{"compound": "Cd5HgS6", "space_group": "P3m1", "system": "+3.38% shear strain between [0001] and [11-20]", "method": "DFT (LDA)", "average electron effective mass [m_e]": 0.07}
{"compound": "GeBi3SbTe7", "space_group": "P3m1", "system": "-2.25% biaxial strain in the (0001) plane, other dimensions held", "method": "DFT (LDA)", "average electron effective mass [m_e]": 0.10}
{"compound": "C1 O4 Si1", "space_group": "No. 65", "method": "PBEsol+D3(BJ)-ATM", "average electron effective mass [m_e]": 0.46}
{"compound": "Br1 I2 Pb1 Rb1", "space_group": "No. 123", "system": "pressurized to 3 GPa", "method": "SCAN", "average electron effective mass [m_e]": 0.13}
{"compound": "2H-WS2", "space_group": "P63/mmc", "system": "-2.25% uniaxial strain along [11-20]", "method": "LAK", "remark": "doubtful", "average electron effective mass [m_e]": 0.53}
{"compound": "CsLuC2O6", "space_group": "C2/c", "system": "at 5 GPa", "method": "MS2", "average electron effective mass [m_e]": 1.28}
{"compound": "La1 Li1 O6 Ti2", "space_group": "No. 121", "system": "pressurized to 9 GPa", "method": "mBJ", "average electron effective mass [m_e]": 0.99}
{"compound": "O4 Ti1 Zr1", "space_group": "No. 119", "system": "biaxial ε∥ = -1%, (001) plane", "method": "DFT (LDA)", "average electron effective mass [m_e]": 0.71}
{"compound": "beta-SiBr4", "system": "ε_biax = +1.5% in the (100) plane, all other strains zero", "method": "rev-vdW-DF2", "average electron effective mass [m_e]": 0.62}
{"compound": "Al1 Ga1 O3", "space_group": "No. 161", "system": "pressurized to 2.5 GPa", "method": "DFT-PBEsol", "average electron effective mass [m_e]": 0.34}
{"compound": "In2Al3P2As3", "space_group": "R3m", "method": "LAK", "average electron effective mass [m_e]": 0.38}
{"compound": "Ag1 O2 Y1", "space_group": "No. 166", "method": "DFT-PBE", "average electron effective mass [m_e]": 0.31}
{"compound": "cubic BaSnO3", "method": "DFT-PBEsol", "average electron effective mass [m_e]": 0.16, "lab value": "BaSnO3 (cubic perovskite, Pm-3m): electron mass = 0.36 m_e (film, 7.6e+20 carriers per cm³, degenerate n-type)"}
{"compound": "beta-Si3N4", "space_group": "No. 176", "method": "PBEsol+D3(BJ)", "average electron effective mass [m_e]": 0.49, "lab value": "Si3N4 (amorphous): electron mass = 0.5 m_e (film, approximate value)"}
{"compound": "Mo4Se3Te5", "space_group": "Pm", "system": "-3% biaxial strain in the (001) plane, other dimensions held", "method": "DFT (LDA)", "remark": "doubtful", "average electron effective mass [m_e]": 0.43}
{"compound": "Hf1 O8 Si2 Sn1", "space_group": "No. 119", "system": "fixed HfGeSi2O8 cell", "method": "DFT-PBE", "average electron effective mass [m_e]": 0.43}
{"compound": "B4 MgO", "system": "pressurized to 1.5 GPa", "method": "PBEsol+D3", "average electron effective mass [m_e]": 0.34}
{"compound": "Hf1 O6 Sr2 Ti1", "space_group": "No. 25", "method": "DFT-PBE", "average electron effective mass [m_e]": 1.30}
{"compound": "Hf2 O9 Pb3 Ti1", "space_group": "No. 6", "method": "PW91", "remark": "doubtful", "average electron effective mass [m_e]": 1.37}
{"compound": "ScH2F", "space_group": "P4/mmm", "method": "DFT-PBEsol", "average electron effective mass [m_e]": 0.98}
{"compound": "Al2 N4 Sc1 Y1", "space_group": "No. 25", "method": "DFT (LDA)", "average electron effective mass [m_e]": 0.35}
{"compound": "Ge3 S2 Se2 Sn1", "space_group": "No. 6", "system": "+2.4% [010] uniaxial strain, lateral dimensions fixed", "method": "DFT-PBEsol", "remark": "doubtful", "average electron effective mass [m_e]": 0.30}
{"compound": "Ge1 K2 Li2 Se4", "space_group": "No. 70", "method": "DFT-PBE", "average electron effective mass [m_e]": 0.25}
{"compound": "Hf1 O4 Ti1", "space_group": "No. 47", "system": "[010] axis strained uniaxially by -1.5%", "method": "DFT-PBE", "remark": "doubtful", "average electron effective mass [m_e]": 1.01}
{"compound": "Bi2 O8 W1 Zr1", "space_group": "No. 5", "system": "biaxial ε∥ = +1.2%, (010) plane", "method": "DFT-PBEsol", "remark": "doubtful", "average electron effective mass [m_e]": 0.81}
{"compound": "Ge1 O4 Th1", "space_group": "No. 88", "system": "ε_biax = +1.5% in the (001) plane, all other strains zero", "method": "DFT-PBEsol", "average electron effective mass [m_e]": 0.54}
{"compound": "zabuyelite (Li2CO3)", "space_group": "No. 15", "system": "biaxial ε∥ = -1.5%, (100) plane", "method": "PBE+D4", "average electron effective mass [m_e]": 2.04}
{"compound": "Ca1 O9 Sn3 Sr2", "space_group": "No. 123", "system": "pressurized to 4.5 GPa", "method": "DFT-PBEsol", "average electron effective mass [m_e]": 0.22}
{"compound": "Al1 As2 Ga2 Sb1", "space_group": "No. 119", "method": "DFT-PBE", "average electron effective mass [m_e]": 0.04}
{"compound": "Hg1 S4 Zn3", "space_group": "No. 8", "method": "DFT (LDA)", "average electron effective mass [m_e]": 0.12}
{"compound": "kalsilite (KAlSiO4)", "space_group": "P63", "system": "-2% biaxial strain in the (11-20) plane", "method": "optB88-vdW", "average electron effective mass [m_e]": 0.49}
{"compound": "GeSi2O6", "space_group": "C2", "system": "+1.6% uniaxial strain along [001]", "method": "DFT-PBEsol", "average electron effective mass [m_e]": 0.53}